First-principles data

Crystal; Space group; Case; Theory; Remark; Result
CuInZrSe2S; Cmcm; holes; r2SCAN+SOC; The undoped crystal's own electrons and holes change the coefficient by 10 μV/K or more up to 10¹⁸ per cm³ at 600 K and up to 10¹⁹ at 900 K, and the second set's often at heavier doping and lower temperature too. Those values hang on the gap, and on giving electrons and holes the same relaxation time. r2SCAN usually makes a gap too narrow. HSE06 gives these bands a gap of 0.79 eV; "Seebeck coefficient at 600 K and a carrier concentration of 1e+18 cm⁻³ 285 uV/K; Seebeck coefficient at 600 K and a carrier concentration of 1e+19 cm⁻³ 322 uV/K; Seebeck coefficient at 600 K and a carrier concentration of 1e+20 cm⁻³ 174 uV/K; Seebeck coefficient at 600 K and a carrier concentration of 1e+21 cm⁻³ 76 uV/K"
BaCa5Te6; C2/m; -; r2SCAN+rVV10; -; "rms vibrational amplitude of Te in the a direction at 298 K 0.105 Å; root mean square displacement (RMSD) of Te along the crystallographic b axis at 298 K 0.104 Å; square root of the c-axis mean-square displacement (MSD) of Te at 298 K 0.105 Å"